{"compound": "C6H6Br2", "space_group": "P3221", "method": "r2SCAN+rVV10", "energy above hull (E_hull) [meV per atom]": 150, "cohesive energy [eV atom⁻¹]": 4.53, "density ρ [g/cm^3]": 2.23}
{"compound": "SrN", "space_group": "C2/m", "method": "r2SCAN", "DOS effective mass md* of the conduction band [mₑ]": 2.3, "electron effective density of states (Nc) at 300 K [per cm³]": 8.8e+19, "energy difference from the first conduction band to the next with the same spin [eV]": 0.60, "mh [mₑ]": 2.4, "hole DOS effective mass [mₑ]": 3.7, "effective density of states in the valence band at 300 K [per cm³]": 1.8e+20}
{"compound": "K3PuO4(OH)2·2H2O", "space_group": "P21/c", "method": "r2SCAN", "shortest O–H distance [Å]": 0.97, "shortest Pu–O distance [Å]": 1.84, "shortest K–O distance [Å]": 2.69}
{"compound": "ZnNiTcO4", "space_group": "P1", "method": "HSE06", "theoretical energy band gap [eV]": 2.77}
{"compound": "IrNbRhTa", "space_group": "I-4m2", "method": "r2SCAN", "reflectivity at 450 nm [%]": 61, "reflectivity at 550 nm [%]": 58, "reflectivity at 633 nm [%]": 52, "reflectivity at 650 nm [%]": 50}
{"compound": "C6H14N4O2", "space_group": "C2/c", "method": "r2SCAN+rVV10", "DOS effective mass md* of the conduction band [mₑ]": 8.2, "electron effective density of states (Nc) at 300 K [per cm³]": 5.9e+20, "CB1–CB2 separation [eV]": 0.01, "mh [mₑ]": 2.9, "hole DOS effective mass [mₑ]": 2.8, "effective density of states in the valence band at 300 K [per cm³]": 1.2e+20}
{"compound": "La3SnZn2", "space_group": "P-3m1", "method": "r2SCAN", "real permittivity ε′ at 633 nm": -2.1, "ε″(633 nm)": 21}
{"compound": "KN3Si2", "space_group": "Cmc21", "method": "HSE06", "theoretical Eg (direct) [eV]": 5.49, "theoretical energy gap including spin-orbit interaction [eV]": 5.05}
{"compound": "As5GeLa6", "space_group": "C2/m", "method": "r2SCAN+rVV10", "elastic modulus c46 [GPa]": 17.2}
{"compound": "calcite-type nickelous carbonate", "method": "r2SCAN+U shifted to the HSE06 gap", "optical absorption edge at 1 μm⁻¹ (direct transitions only) [eV]": 5.41, "theoretical absorption onset energy minus bandgap [eV]": 0.03, "optical absorption edge at 10 μm⁻¹ (direct transitions only) [eV]": 5.55, "optical absorption coefficient for vertical transitions at a wavelength of 589 nm [per μm]": 0.00, "theoretical maximum power conversion efficiency of a 0.5 μm thick solar cell from direct absorption [%]": 0.0}
{"compound": "O7Si2YbZr", "space_group": "C2", "method": "r2SCAN", "cell volume per atom [A^3/atom]": 12.5}
{"compound": "Li3MoO6Sr2", "space_group": "C2/m", "method": "r2SCAN+U", "magnetization M [μB/atom]": 0.00}